First-principles data

crystal; symmetry; system; functional; remark; calculated band gap [eV]; experiment
epsilon-FeSi; P213; +1.5% uniaxial strain along [110]; HSE06; -; 1.45; "unstrained FeSi (cubic, P213): band gap = 0.06 eV (approximate, below 100 K; gap closes at higher temperature)"
ScCo2C; P6222; at 10 GPa; mBEEF; -; 0.00; -
potassium niobium sulfide KNbS3; Amm2, orthorhombic; -; optPBE-vdW; doubtful: it relaxed to a cell whose proportions differ from the given one's by over 8%; 0.75; -
lithium titanium chloride Li2TiCl6; P-31m, trigonal; -; r²SCAN+rVV10; -; 2.60; -